Relaxed structures from a DFT study of B on O's site in Ta2O5 (C2/c)

They can include metastable forms and reference structures, such as a clean host or a free molecule. Learned potentials proposed many of the starting structures, and made any amorphous part.

A periodic cell (BO119Ta48, charge +4, atomic moments summing to 0.6 μB), relaxed in r2SCAN:
168
Lattice="-12.8228 0 -0.0563 -3.7247 7.3006 -10.7666 -3.7247 -7.3006 -10.7666" pbc="T T T"
O -17.828 -0.363 -20.899
O -7.79 0.46 -20.19
O -10.603 -0.353 -19.55
O -13.15 0.299 -19.033
O -15.986 -0.294 -18.736
O -12.088 -2.085 -18.196
O -18.51 0.318 -18.216
Ta -16.665 1.169 -17.661
Ta -10.252 -1.197 -17.588
Ta -6.711 -1.253 -17.472
O -8.466 -0.488 -17.506
O -14.918 1.939 -17.518
Ta -13.149 1.211 -17.419
O -17.673 -2.083 -16.875
O -11.301 0.336 -16.872
O -17.782 2.745 -16.826
O -7.355 -2.717 -16.308
O -13.797 -0.286 -16.327
O -16.687 0.266 -16.055
O -10.254 -2.173 -16.032
O -10.227 2.665 -16.008
O -12.759 -2.785 -15.504
O -6.391 -0.352 -15.527
O -12.759 2.079 -15.495
O -6.567 4.193 -15.303
Ta -17.292 -1.265 -14.96
Ta -17.093 3.687 -15.005
Ta -10.911 -3.676 -14.909
O -9.251 0.368 -14.878
Ta -11.013 1.214 -14.914
O -9.129 -4.351 -14.792
O -15.554 -1.954 -14.802
O -15.449 2.869 -14.841
Ta -13.681 3.709 -14.751
Ta -7.349 -3.664 -14.724
Ta -13.758 -1.258 -14.748
Ta -7.504 0.739 -14.5
B -6.806 3.08 -14.482
O -11.961 -0.356 -14.163
O -5.667 2.289 -14.163
O -11.908 4.52 -14.181
O -5.513 -2.771 -14.137
O -14.445 0.277 -13.666
O -7.92 2.773 -13.733
O -14.457 5.146 -13.668
O -14.45 -4.606 -13.634
O -7.989 -2.092 -13.62
O -17.445 -0.167 -13.452
O -17.343 -5.149 -13.359
O -17.297 4.61 -13.429
O -10.923 -2.701 -13.341
O -10.895 2.151 -13.336
O -7.034 -4.501 -12.763
O -13.435 -2.092 -12.804
O -13.389 2.792 -12.811
O -7.025 5.185 -12.803
O -7.073 0.37 -12.669
Ta -11.608 -6.067 -12.217
Ta -5.166 -3.644 -12.188
O -16.229 -2.917 -12.15
Ta -11.586 -1.217 -12.217
O -16.215 1.957 -12.178
Ta -11.586 3.661 -12.223
O -9.786 4.365 -12.162
Ta -5.171 6.101 -12.208
O -9.825 -5.349 -12.098
Ta -14.454 -3.634 -12.068
O -9.808 -0.521 -12.099
Ta -14.423 1.242 -12.111
Ta -5.142 1.227 -12.113
Ta -14.45 6.099 -12.074
Ta -8.057 -6.001 -11.967
Ta -8.084 -1.341 -11.922
Ta -8.049 3.723 -11.869
O -12.619 -4.523 -11.463
O -12.607 0.348 -11.494
O -6.191 2.768 -11.458
O -12.59 5.206 -11.497
O -6.192 -2.097 -11.43
O -15.143 -0.26 -11.021
O -8.702 2.123 -10.983
O -15.092 4.571 -10.982
O -15.13 -5.126 -10.932
O -8.735 -2.806 -10.905
O -8.699 7.021 -10.94
O -5.189 5.105 -10.653
O -11.604 -7.036 -10.645
O -5.186 -4.613 -10.618
O -11.592 -2.174 -10.638
O -5.133 0.255 -10.59
O -11.552 2.719 -10.645
O -7.7 -5.234 -10.081
O -14.11 -2.763 -10.115
O -7.68 -0.376 -10.075
O -14.076 2.067 -10.141
O -7.708 4.513 -10.121
Ta -12.233 1.219 -9.568
Ta -12.241 6.038 -9.561
Ta -5.824 -6.123 -9.514
Ta -12.281 -3.66 -9.537
Ta -5.855 -1.274 -9.474
Ta -15.144 -1.197 -9.456
O -10.466 0.487 -9.452
Ta -5.783 3.616 -9.496
O -10.474 5.344 -9.458
Ta -15.11 -6.143 -9.402
O -10.505 -4.391 -9.397
O -4.067 -1.961 -9.394
Ta -8.698 1.194 -9.352
O -4.043 2.883 -9.423
Ta -15.083 3.605 -9.412
Ta -8.74 -3.725 -9.255
Ta -8.723 6.126 -9.324
O -13.311 -5.206 -8.778
O -13.26 -0.353 -8.804
O -6.848 2.085 -8.791
O -13.277 4.508 -8.81
O -6.85 -2.81 -8.74
O -9.357 2.701 -8.269
O -2.985 5.11 -8.272
O -2.998 -4.648 -8.152
O -9.361 -2.155 -8.249
O -2.938 0.275 -8.236
O -12.283 -2.693 -7.953
O -12.258 2.147 -7.975
O -5.851 -5.165 -7.933
O -5.844 -0.285 -7.923
O -5.843 4.603 -7.95
O -14.788 -2.054 -7.485
O -8.367 -4.54 -7.384
O -8.342 0.35 -7.429
O -14.765 2.768 -7.442
Ta -12.844 -1.092 -6.947
Ta -12.927 3.653 -6.859
Ta -6.475 -3.668 -6.807
Ta -6.495 1.257 -6.838
O -11.153 4.361 -6.773
Ta -2.823 -3.54 -6.74
Ta -9.3 -1.199 -6.668
O -11.104 -0.467 -6.746
O -4.718 1.925 -6.725
Ta -9.375 3.661 -6.682
O -4.674 -3.076 -6.617
Ta -2.942 1.218 -6.647
O -7.513 -2.098 -6.093
O -13.915 0.358 -6.135
O -7.53 2.778 -6.098
O -10.041 -2.705 -5.585
O -10.041 2.159 -5.568
O -3.562 -0.348 -5.538
O -13.027 -2.144 -5.347
O -6.503 0.287 -5.259
O -12.935 2.706 -5.276
O -9.019 -0.349 -4.73
O -2.628 2.077 -4.693
Ta -13.592 1.204 -4.172
Ta -7.17 -1.185 -4.147
O -11.826 0.484 -4.081
O -5.419 -1.935 -4.033
Ta -10.051 1.208 -3.991
Ta -3.716 -1.087 -3.854
O -1.808 -0.373 -3.387
O -8.211 2.085 -3.399
O -4.366 0.352 -2.857
O -7.188 -0.264 -2.556
O -9.704 0.337 -2.037
O -12.497 -0.503 -1.392
O -2.472 0.329 -0.707

A periodic cell (BO49Ta20, charge -3), relaxed in r2SCAN with forces of up to 0.25 eV/Å left:
70
Lattice="6.4114 -7.3006 0.0282 -7.7548 -2.4335 5.341 -5.068 -7.3006 -5.3974" pbc="T T T"
Ta -0.754 -13.439 -4.186
O -5.392 -6.834 -4.081
Ta -3.555 -10.964 -3.871
Ta -3.657 -6.008 -3.899
O -1.763 -14.945 -3.369
O -1.707 -10.109 -3.329
O 2.135 -11.863 -2.832
O -4.23 -9.459 -2.809
O -0.771 -12.473 -2.608
O -7.188 -10.007 -2.563
O -0.756 -7.516 -2.543
O -3.228 -11.838 -1.983
O 3.177 -9.295 -2.033
O -3.258 -6.949 -1.999
O 0.38 -9.865 -1.484
O -6.074 -12.664 -1.386
Ta -1.124 -11.039 -1.354
Ta -7.843 -8.5 -1.432
O -6.051 -7.866 -1.397
Ta -1.471 -6.028 -1.411
Ta 2.091 -6.015 -1.258
O 0.314 -5.32 -1.31
Ta -4.289 -13.32 -1.236
Ta -4.244 -8.522 -1.201
Ta 1.934 -10.99 -1.083
O -2.427 -14.237 -0.671
O -8.845 -11.809 -0.714
O -2.367 -9.382 -0.664
O 3.949 -6.939 -0.671
O -2.489 -4.51 -0.657
B -5.661 -5.139 -0.402
O -4.935 -14.873 -0.168
O -4.91 -9.997 -0.119
O 1.457 -7.52 -0.098
O 1.497 -2.694 -0.062
O -7.822 -14.33 0.098
O -7.833 -9.452 0.129
O -1.397 -6.991 0.154
O -1.464 -2.138 0.156
O -1.58 -11.843 0.28
O -3.904 -7.614 0.647
O -4.021 -12.532 0.692
O -10.34 -10.074 0.685
O 2.47 -5.21 0.71
O -3.965 -2.738 0.706
Ta -2.102 -8.552 1.205
O -6.759 -11.639 1.257
Ta -8.567 -10.953 1.265
Ta -8.501 -6.12 1.266
Ta -4.978 -5.984 1.27
Ta -2.075 -3.655 1.257
O -0.313 -9.231 1.363
O -6.798 -6.828 1.398
O -0.295 -4.337 1.381
Ta -4.995 -11.003 1.481
Ta 1.453 -8.496 1.465
O -3.1 -10.047 2.001
O -9.538 -7.656 1.987
O -3.105 -5.173 1.964
O -5.66 -9.423 2.52
O 0.793 -7.01 2.584
O -5.619 -4.577 2.562
O -2.122 -7.538 2.788
O -8.514 -5.163 2.868
O -4.624 -6.948 3.442
O -4.615 -2.064 3.392
Ta -2.813 -10.959 3.906
Ta -2.809 -6.074 3.906
O -1.009 -10.236 4.031
Ta -5.646 -3.622 4.123

A periodic cell (BO49Ta20, charge -3), relaxed in r2SCAN with forces of up to 0.28 eV/Å left:
70
Lattice="6.4114 -7.3006 0.0282 -7.7548 -2.4335 5.341 -5.068 -7.3006 -5.3974" pbc="T T T"
Ta -0.767 -13.444 -4.195
O -5.409 -6.85 -4.093
Ta -3.573 -10.978 -3.886
Ta -3.673 -6.027 -3.909
O -1.776 -14.948 -3.379
O -1.725 -10.114 -3.346
O 2.107 -11.898 -2.823
O -4.249 -9.47 -2.829
O -0.781 -12.464 -2.626
O -7.19 -10.008 -2.581
O -0.764 -7.522 -2.56
O -3.25 -11.851 -2.003
O 3.168 -9.31 -2.044
O -3.268 -6.968 -2.008
O 0.383 -9.857 -1.561
O -6.085 -12.678 -1.402
Ta -1.129 -11.018 -1.379
Ta -7.851 -8.51 -1.446
O -6.056 -7.866 -1.399
Ta -1.484 -6.034 -1.425
Ta 2.08 -6.03 -1.27
O 0.303 -5.331 -1.324
Ta -4.3 -13.332 -1.248
Ta -4.259 -8.538 -1.219
Ta 1.909 -10.993 -1.097
O -2.448 -14.262 -0.687
O -8.854 -11.819 -0.723
O -2.37 -9.408 -0.681
O 3.937 -6.949 -0.684
O -2.503 -4.523 -0.668
B -5.735 -5.07 -0.335
O -4.955 -14.88 -0.168
O -4.916 -10.012 -0.135
O 1.445 -7.529 -0.107
O 1.482 -2.704 -0.076
O -7.833 -14.34 0.083
O -7.845 -9.461 0.115
O -1.407 -7.006 0.138
O -1.468 -2.149 0.137
O -1.561 -11.901 0.233
O -3.913 -7.624 0.622
O -4.026 -12.542 0.679
O -10.351 -10.085 0.673
O 2.457 -5.22 0.695
O -3.97 -2.741 0.686
O -6.763 -11.649 1.222
Ta -2.115 -8.552 1.193
Ta -2.09 -3.662 1.239
Ta -8.57 -10.964 1.253
O -0.325 -9.247 1.333
Ta -8.51 -6.14 1.252
Ta -4.991 -5.992 1.271
O -6.808 -6.855 1.377
O -0.311 -4.349 1.362
Ta -5.002 -11.014 1.467
Ta 1.436 -8.506 1.457
O -3.113 -10.056 1.982
O -9.56 -7.669 1.978
O -3.115 -5.175 1.959
O -5.675 -9.442 2.509
O 0.772 -7.031 2.576
O -5.63 -4.597 2.564
O -2.131 -7.55 2.774
O -8.518 -5.166 2.843
O -4.633 -6.963 3.426
O -4.621 -2.079 3.375
Ta -2.824 -10.968 3.89
Ta -2.823 -6.079 3.895
O -1.02 -10.239 4.015
Ta -5.662 -3.631 4.119

A periodic cell (BO49Ta20, charge -3), relaxed in r2SCAN with forces of up to 0.21 eV/Å left:
70
Lattice="6.4114 -7.3006 0.0282 -7.7548 -2.4335 5.341 -5.068 -7.3006 -5.3974" pbc="T T T"
Ta -0.787 -13.414 -4.164
O -5.403 -6.795 -4.065
Ta -3.651 -6.014 -3.94
Ta -3.612 -10.9 -3.845
O -1.781 -14.97 -3.401
O -1.733 -10.09 -3.343
O 2.203 -11.827 -2.907
O -4.249 -9.427 -2.761
O -0.817 -12.456 -2.591
O -7.236 -10.06 -2.575
O -0.729 -7.549 -2.559
O 3.179 -9.321 -2.058
O -3.258 -11.816 -1.991
O -3.224 -6.956 -2.047
Ta -7.907 -8.538 -1.469
O -6.144 -7.885 -1.504
O -6.073 -12.663 -1.389
Ta -1.265 -10.97 -1.381
O 0.352 -9.99 -1.368
Ta -1.433 -6.047 -1.442
Ta -4.293 -13.341 -1.268
O 0.337 -5.329 -1.327
Ta -4.322 -8.367 -1.162
Ta 2.115 -6.024 -1.243
Ta 1.962 -11.105 -1.101
O -2.449 -14.243 -0.697
O -8.85 -11.829 -0.735
O -2.388 -9.398 -0.679
O 3.95 -6.952 -0.665
O -2.44 -4.531 -0.692
B -5.334 -5.503 -0.586
O -4.944 -14.886 -0.213
O -4.944 -9.937 -0.121
O 1.443 -7.547 -0.127
O 1.466 -2.693 -0.075
O -7.821 -14.331 0.107
O -7.841 -9.45 0.119
O -1.411 -7.031 0.123
O -1.468 -2.164 0.146
O -1.506 -11.865 0.22
O -10.343 -10.081 0.644
O -3.994 -12.514 0.65
O -3.887 -7.707 0.735
O 2.455 -5.195 0.719
O -3.982 -2.795 0.687
Ta -8.56 -10.956 1.227
Ta -2.078 -8.576 1.221
Ta -8.489 -6.13 1.233
Ta -2.099 -3.684 1.236
O -6.76 -11.645 1.259
Ta -4.931 -6.052 1.285
Ta -4.987 -10.988 1.441
O -0.301 -9.273 1.366
Ta 1.453 -8.525 1.428
O -6.776 -6.821 1.353
O -0.312 -4.346 1.381
O -3.082 -5.238 1.95
O -3.092 -10.076 1.98
O -9.504 -7.677 1.952
O -5.635 -9.436 2.53
O 0.799 -7.019 2.546
O -5.616 -4.596 2.521
O -2.087 -7.57 2.801
O -8.502 -5.167 2.825
O -4.599 -6.965 3.441
O -4.652 -2.085 3.364
Ta -2.848 -10.989 3.895
Ta -2.796 -6.089 3.911
O -1.027 -10.26 4.012
Ta -5.677 -3.653 4.092

A periodic cell (BO119Ta48, charge +3), relaxed in r2SCAN:
168
Lattice="-12.8228 0 -0.0563 -3.7247 7.3006 -10.7666 -3.7247 -7.3006 -10.7666" pbc="T T T"
O -17.819 -0.366 -20.89
O -7.791 0.463 -20.191
O -10.591 -0.352 -19.544
O -13.126 0.277 -19.027
O -15.973 -0.292 -18.737
O -12.076 -2.092 -18.184
O -18.489 0.303 -18.218
Ta -10.238 -1.199 -17.586
Ta -16.652 1.184 -17.647
Ta -6.694 -1.256 -17.472
O -8.452 -0.492 -17.505
O -14.899 1.932 -17.523
Ta -13.124 1.21 -17.436
O -17.665 -2.098 -16.883
O -11.286 0.336 -16.87
O -17.735 2.738 -16.823
O -7.349 -2.721 -16.31
O -13.782 -0.286 -16.324
O -16.659 0.249 -16.059
O -10.246 -2.172 -16.027
O -10.256 2.687 -16.011
O -12.75 -2.789 -15.497
O -6.361 -0.352 -15.545
O -12.759 2.073 -15.491
Ta -17.284 -1.27 -14.96
Ta -10.905 -3.678 -14.907
O -9.224 0.416 -14.915
Ta -11 1.214 -14.913
Ta -17.13 3.658 -14.939
O -9.125 -4.362 -14.797
O -15.541 -1.966 -14.81
O -15.457 2.867 -14.822
Ta -7.347 -3.667 -14.726
Ta -13.752 -1.254 -14.75
B -6.9 2.951 -14.728
Ta -13.69 3.684 -14.743
Ta -7.463 0.822 -14.583
O -11.949 -0.359 -14.161
O -11.908 4.513 -14.172
O -5.511 -2.776 -14.143
O -5.626 2.267 -14.144
O -7.888 2.811 -13.692
O -14.443 5.14 -13.656
O -14.444 -4.611 -13.625
O -7.997 -2.117 -13.619
O -14.441 0.261 -13.649
O -17.334 -5.145 -13.359
O -17.421 -0.192 -13.447
O -17.274 4.625 -13.384
O -10.915 -2.708 -13.336
O -10.892 2.149 -13.331
O -7.024 -4.51 -12.765
O -13.427 -2.1 -12.798
O -13.393 2.777 -12.803
O -7.009 5.22 -12.765
O -7.072 0.384 -12.724
Ta -11.597 -6.072 -12.213
Ta -5.165 -3.641 -12.188
O -16.222 -2.921 -12.152
Ta -11.586 -1.223 -12.214
Ta -5.157 1.242 -12.152
O -16.212 1.946 -12.177
Ta -11.575 3.653 -12.211
Ta -5.151 6.11 -12.184
O -9.815 -5.353 -12.102
Ta -14.449 -3.639 -12.061
O -9.81 -0.514 -12.115
Ta -14.424 1.233 -12.093
O -9.788 4.365 -12.139
Ta -14.436 6.094 -12.066
Ta -8.045 -6.018 -11.98
Ta -8.071 -1.302 -11.958
Ta -8.026 3.714 -11.927
O -12.612 -4.529 -11.462
O -12.606 0.333 -11.485
O -12.585 5.201 -11.489
O -6.191 -2.093 -11.445
O -6.179 2.78 -11.442
O -15.134 -0.271 -10.99
O -8.691 2.136 -10.971
O -15.087 4.566 -10.976
O -15.124 -5.126 -10.921
O -8.726 -2.771 -10.91
O -8.692 7.023 -10.93
O -11.593 -7.042 -10.646
O -5.18 -4.604 -10.616
O -11.59 -2.177 -10.634
O -5.153 0.258 -10.622
O -11.563 2.697 -10.64
O -5.165 5.12 -10.63
O -7.694 -5.226 -10.083
O -14.104 -2.775 -10.106
O -7.68 -0.363 -10.086
O -14.078 2.056 -10.131
O -7.681 4.515 -10.111
Ta -12.238 1.19 -9.552
Ta -5.829 -6.117 -9.51
Ta -12.272 -3.672 -9.532
Ta -5.849 -1.259 -9.492
Ta -5.795 3.621 -9.494
O -10.465 5.342 -9.453
Ta -12.237 6.037 -9.549
Ta -15.11 -6.146 -9.392
O -10.494 -4.388 -9.409
O -4.07 -1.961 -9.402
Ta -15.135 -1.217 -9.428
O -10.463 0.481 -9.448
Ta -8.695 1.201 -9.357
O -4.045 2.886 -9.423
Ta -15.088 3.596 -9.408
Ta -8.725 -3.706 -9.285
Ta -8.704 6.09 -9.337
O -13.301 -5.214 -8.779
O -6.852 -2.798 -8.754
O -13.267 -0.369 -8.785
O -6.848 2.086 -8.782
O -13.269 4.502 -8.806
O -9.357 2.7 -8.258
O -2.975 5.105 -8.271
O -9.364 -2.161 -8.24
O -2.945 0.256 -8.214
O -3 -4.688 -8.121
O -12.254 2.138 -7.972
O -5.85 -5.159 -7.933
O -12.279 -2.709 -7.948
O -5.841 -0.281 -7.935
O -5.834 4.599 -7.939
O -8.363 -4.537 -7.396
O -14.799 -2.098 -7.446
O -8.345 0.347 -7.423
O -14.763 2.759 -7.44
Ta -12.872 -1.143 -6.902
Ta -12.92 3.644 -6.862
Ta -6.489 -3.656 -6.813
Ta -6.5 1.243 -6.832
O -11.147 4.356 -6.768
Ta -2.848 -3.596 -6.682
Ta -9.321 -1.197 -6.666
O -11.125 -0.491 -6.737
O -4.719 1.916 -6.719
Ta -9.368 3.66 -6.676
O -4.687 -3.07 -6.616
Ta -2.944 1.214 -6.635
O -7.516 -2.091 -6.091
O -13.918 0.347 -6.125
O -7.524 2.772 -6.092
O -10.032 -2.709 -5.569
O -10.034 2.157 -5.559
O -3.561 -0.347 -5.521
O -13.032 -2.163 -5.311
O -6.503 0.274 -5.257
O -12.929 2.697 -5.279
O -9.018 -0.35 -4.724
O -2.621 2.073 -4.689
O -2.803 -3.065 -4.531
Ta -13.587 1.199 -4.166
Ta -7.173 -1.206 -4.143
O -11.819 0.483 -4.074
O -5.412 -1.936 -4.022
Ta -10.043 1.202 -3.983
Ta -3.689 -1.125 -3.854
O -1.794 -0.368 -3.376
O -8.205 2.084 -3.395
O -4.347 0.329 -2.847
O -7.184 -0.266 -2.561
O -9.694 0.335 -2.033
O -12.476 -0.488 -1.376
O -2.464 0.343 -0.699

A periodic cell (BO49Ta20, charge +3), relaxed in r2SCAN with forces of up to 0.17 eV/Å left:
70
Lattice="6.4114 -7.3006 0.0282 -7.7548 -2.4335 5.341 -5.068 -7.3006 -5.3974" pbc="T T T"
Ta -0.762 -13.394 -4.156
Ta -3.699 -10.98 -4.056
O -5.407 -6.845 -4.082
Ta -3.649 -6.175 -3.937
O -1.778 -14.946 -3.389
O -1.716 -10.077 -3.374
O -4.248 -9.496 -2.865
O 2.099 -11.959 -2.751
O -0.756 -12.447 -2.567
O -7.134 -9.989 -2.548
O -0.727 -7.621 -2.538
O -3.273 -11.822 -2
O 3.138 -9.388 -2.035
O -3.25 -6.983 -2.043
Ta -1.628 -10.92 -1.652
Ta -7.828 -8.446 -1.493
Ta -1.381 -6.16 -1.451
O -6.06 -12.636 -1.356
O -6.051 -7.74 -1.414
O 0.344 -5.361 -1.351
Ta 2.346 -10.906 -1.278
Ta -4.313 -8.493 -1.309
Ta -4.324 -13.435 -1.238
Ta 2.109 -6.103 -1.241
O 0.374 -10.701 -0.933
O -2.432 -14.226 -0.691
O -8.851 -11.802 -0.716
O -2.42 -9.427 -0.672
O 3.959 -6.955 -0.685
O -2.55 -4.624 -0.663
O -4.957 -9.981 -0.2
O 1.441 -7.609 -0.161
O 1.435 -2.693 -0.18
O -4.963 -14.856 -0.111
B 0.225 -11.817 -0.032
O -7.853 -14.325 0.093
O -1.139 -11.97 0.129
O -7.803 -9.409 0.116
O -1.405 -7.061 0.146
O -1.472 -2.209 0.085
O -3.83 -12.459 0.638
O -10.337 -10.079 0.647
O -3.963 -7.563 0.598
O 2.452 -5.212 0.687
O -3.95 -2.809 0.681
Ta -8.436 -10.911 1.14
O -6.703 -11.69 1.332
Ta -2.073 -8.541 1.25
O -6.728 -6.821 1.303
Ta -8.558 -6.16 1.262
O -0.36 -4.408 1.293
Ta -2.126 -3.646 1.296
Ta -4.937 -10.922 1.373
O -0.319 -9.25 1.388
Ta 1.458 -8.528 1.445
Ta -4.982 -6.16 1.502
O -3.116 -10.073 1.993
O -9.53 -7.656 1.995
O -3.161 -5.196 1.979
O -5.617 -9.459 2.498
O -5.644 -4.567 2.515
O 0.781 -7.03 2.557
O -2.137 -7.551 2.81
O -8.508 -5.108 2.767
O -4.67 -6.924 3.339
O -4.58 -2.069 3.357
Ta -2.705 -10.892 3.933
Ta -2.75 -6.054 3.924
O -0.97 -10.178 4.06
Ta -5.602 -3.605 4.079

A periodic cell (BO119Ta48, charge +3), relaxed in r2SCAN:
168
Lattice="-12.8228 0 -0.0563 -3.7247 7.3006 -10.7666 -3.7247 -7.3006 -10.7666" pbc="T T T"
O -17.82 -0.356 -20.891
O -7.795 0.469 -20.185
O -10.588 -0.353 -19.535
O -13.094 0.262 -18.992
O -15.956 -0.311 -18.734
O -12.077 -2.092 -18.166
O -18.484 0.319 -18.212
Ta -16.613 1.138 -17.656
Ta -10.231 -1.225 -17.591
O -8.468 -0.479 -17.503
O -14.871 1.925 -17.508
Ta -6.706 -1.227 -17.429
Ta -13.135 1.125 -17.377
O -17.68 -2.085 -16.875
O -11.245 0.348 -16.841
O -17.748 2.691 -16.846
O -7.357 -2.691 -16.28
O -13.775 -0.312 -16.286
B -8.583 2.773 -16.167
O -10.25 -2.165 -16.008
O -16.635 0.248 -16.047
O -9.953 2.615 -16.027
O -12.761 -2.798 -15.474
O -6.365 -0.244 -15.512
O -12.642 2.108 -15.509
Ta -10.907 -3.68 -14.898
Ta -17.342 -1.242 -14.946
Ta -10.963 1.111 -14.873
O -15.512 2.924 -14.859
Ta -17.285 3.649 -14.896
O -9.132 -4.381 -14.807
O -15.578 -1.97 -14.819
O -9.118 0.46 -14.81
Ta -13.746 3.657 -14.752
Ta -7.357 -3.683 -14.72
Ta -13.807 -1.315 -14.694
Ta -7.39 1.156 -14.623
O -11.92 -0.383 -14.151
O -5.535 2.108 -14.158
O -11.898 4.518 -14.172
O -5.53 -2.769 -14.14
O -14.415 0.261 -13.653
O -14.419 5.138 -13.657
O -14.445 -4.619 -13.63
O -8.021 -2.159 -13.604
O -8.036 2.72 -13.597
O -17.326 -5.133 -13.362
O -17.375 -0.25 -13.385
O -10.891 2.154 -13.363
O -10.923 -2.722 -13.318
O -17.28 4.597 -13.34
O -7.018 -4.519 -12.772
O -13.435 -2.102 -12.796
O -7.055 0.386 -12.784
O -13.395 2.776 -12.831
O -6.982 5.214 -12.771
Ta -11.59 -6.066 -12.212
Ta -5.178 -3.64 -12.188
Ta -11.572 -1.235 -12.189
Ta -5.127 1.29 -12.23
O -16.19 1.963 -12.195
Ta -11.556 3.669 -12.237
Ta -5.166 6.111 -12.177
O -9.811 -5.356 -12.118
Ta -14.466 -3.667 -12.058
O -16.228 -2.929 -12.146
O -9.81 -0.499 -12.128
Ta -14.401 1.243 -12.091
O -9.794 4.388 -12.123
Ta -14.443 6.096 -12.07
Ta -8.043 -6.066 -12.043
Ta -8.037 -1.213 -12.031
Ta -8.019 3.69 -12.019
O -12.617 -4.528 -11.469
O -6.198 -2.078 -11.451
O -12.603 0.327 -11.491
O -6.17 2.787 -11.464
O -12.585 5.202 -11.485
O -15.135 -0.265 -11.005
O -15.094 4.585 -10.967
O -15.127 -5.134 -10.914
O -8.742 -2.716 -10.949
O -8.682 2.166 -10.927
O -8.688 7.03 -10.92
O -11.571 2.689 -10.673
O -11.589 -7.04 -10.644
O -5.187 -4.598 -10.614
O -11.573 -2.178 -10.616
O -5.133 0.305 -10.646
O -5.167 5.141 -10.613
O -7.705 -5.203 -10.077
O -14.101 -2.774 -10.111
O -7.672 -0.357 -10.097
O -14.085 2.073 -10.14
O -7.672 4.517 -10.086
Ta -5.796 -1.15 -9.564
Ta -12.231 6.024 -9.573
Ta -5.838 -6.128 -9.53
O -10.526 -4.413 -9.457
Ta -12.313 -3.67 -9.528
Ta -12.236 1.205 -9.547
Ta -5.823 3.622 -9.504
Ta -15.114 -6.148 -9.371
Ta -8.795 -3.701 -9.415
O -4.058 -1.94 -9.376
Ta -15.111 -1.186 -9.43
O -10.466 0.485 -9.448
Ta -8.695 1.204 -9.357
O -4.055 2.91 -9.433
Ta -15.101 3.617 -9.395
O -10.464 5.343 -9.446
Ta -8.684 6.058 -9.353
O -13.293 -5.223 -8.771
O -6.793 -2.79 -8.759
O -13.263 -0.359 -8.799
O -6.845 2.078 -8.772
O -13.27 4.513 -8.807
O -9.304 -2.207 -8.228
O -2.94 0.28 -8.228
O -9.361 2.691 -8.236
O -2.97 5.122 -8.232
O -2.975 -4.639 -8.131
O -12.279 -2.705 -7.957
O -12.253 2.16 -7.974
O -5.832 -5.161 -7.946
O -5.831 -0.28 -7.944
O -5.83 4.585 -7.929
O -14.777 -2.067 -7.46
O -8.354 -4.54 -7.377
O -8.33 0.328 -7.41
O -14.762 2.775 -7.441
Ta -6.707 -3.647 -7.043
Ta -12.864 -1.154 -6.862
Ta -12.925 3.664 -6.856
O -11.102 -0.478 -6.763
Ta -6.503 1.24 -6.821
O -11.147 4.366 -6.755
Ta -2.725 -3.594 -6.653
Ta -9.337 -1.195 -6.666
O -4.723 1.931 -6.731
Ta -9.373 3.658 -6.667
Ta -2.949 1.232 -6.642
O -4.697 -3.424 -6.307
O -7.466 -2.142 -6.07
O -13.922 0.339 -6.122
O -7.522 2.771 -6.08
O -10.003 -2.712 -5.574
O -10.031 2.151 -5.552
O -3.603 -0.31 -5.55
O -12.944 -2.2 -5.331
O -6.498 0.252 -5.261
O -12.928 2.7 -5.286
O -2.597 -2.817 -4.681
O -9.002 -0.368 -4.737
O -2.615 2.077 -4.698
Ta -13.581 1.203 -4.165
Ta -7.144 -1.225 -4.119
O -11.812 0.48 -4.084
O -5.374 -1.95 -4.025
Ta -10.031 1.183 -3.987
Ta -3.603 -1.22 -3.946
O -1.773 -0.356 -3.374
O -8.203 2.076 -3.395
O -4.293 0.274 -2.85
O -7.166 -0.268 -2.554
O -9.687 0.332 -2.037
O -12.481 -0.488 -1.393
O -2.463 0.353 -0.685

A periodic cell (BO49Ta20, charge +3), relaxed in r2SCAN with forces of up to 0.15 eV/Å left:
70
Lattice="6.4114 -7.3006 0.0282 -7.7548 -2.4335 5.341 -5.068 -7.3006 -5.3974" pbc="T T T"
Ta -0.775 -13.423 -4.123
O -5.412 -6.86 -4.104
Ta -3.639 -10.982 -3.997
Ta -3.674 -6.135 -3.971
O -1.796 -14.967 -3.398
O -1.735 -10.071 -3.399
O -4.269 -9.486 -2.875
O 2.096 -11.987 -2.732
O -0.749 -12.447 -2.572
O -7.149 -9.991 -2.587
O -0.75 -7.583 -2.529
O -3.226 -11.823 -2.027
O 3.126 -9.398 -2.045
O -3.251 -6.985 -2.041
Ta -1.428 -10.831 -1.604
Ta -7.833 -8.484 -1.488
O -6.061 -7.755 -1.43
Ta -1.447 -6.122 -1.414
O 0.312 -5.353 -1.369
Ta -4.234 -13.387 -1.32
O -6.003 -12.622 -1.325
Ta 2.196 -10.846 -1.287
O 0.36 -10.279 -1.319
Ta -4.309 -8.498 -1.321
Ta 2.056 -6.11 -1.201
O -2.434 -14.234 -0.706
O -8.823 -11.812 -0.725
O -2.428 -9.428 -0.667
O 3.956 -6.948 -0.695
O -2.604 -4.62 -0.637
O -4.97 -9.971 -0.196
O 1.468 -2.707 -0.155
O -4.929 -14.815 -0.114
O 1.437 -7.622 -0.148
O -1.116 -11.997 0.05
O -7.812 -14.342 0.14
O -7.804 -9.404 0.125
O -1.461 -2.175 0.066
O -1.402 -7.054 0.164
B -6.377 -5.393 0.282
O -10.334 -10.067 0.64
O -3.938 -7.592 0.594
O -3.842 -12.442 0.656
O 2.465 -5.23 0.676
O -3.988 -2.853 0.661
O -6.687 -6.548 1.081
Ta -8.482 -10.892 1.182
Ta -2.055 -3.595 1.216
O -6.729 -11.674 1.296
Ta -2.062 -8.546 1.256
Ta -8.692 -6.119 1.269
O -0.327 -4.398 1.295
Ta -4.998 -10.887 1.387
O -0.329 -9.284 1.383
Ta 1.448 -8.579 1.453
Ta -4.682 -6.133 1.605
O -3.122 -10.07 1.995
O -9.538 -7.641 2.003
O -3.056 -5.2 2.004
O -5.639 -9.432 2.498
O 0.757 -7.047 2.525
O -5.578 -4.568 2.515
O -2.163 -7.537 2.812
O -8.496 -5.102 2.768
O -4.693 -6.941 3.368
O -4.59 -2.079 3.352
Ta -2.715 -10.838 3.9
O -0.967 -10.186 4.041
Ta -2.661 -6.042 4.022
Ta -5.597 -3.641 4.094
